Computed values

## cubic Li2PdAl [#216], no grain boundaries, completely diffuse surface scattering, orientation average
PBEsol + a Boltzmann size-effect model results
remark: not checked against measurements; its bulk resistivity comes from a calculation that missed its lab check
thin-film resistivity at 295 K and 5 nm thickness: 14.8 μΩ cm
thin-film resistivity at 295 K and 10 nm thickness: 11.1 μΩ cm
thin-film resistivity at 295 K and 20 nm thickness: 9.10 μΩ cm
thin-film resistivity at 295 K and 50 nm thickness: 7.91 μΩ cm